HSE06 gives a vacant O site with H introduced at the defect near the boundary between Si4O5N2 and (001)-oriented Si (distance from interface 1 into the amorphous Si4O5N2: 0.3 Å) (remark: one site in one model; its depth differs with its charge; not checked against measurements) a binding energy (positive if bound) relative to interstitial H 4.3 Å into the amorphous Si4O5N2 (Fermi level at the CBM of Si) of 0.52 eV.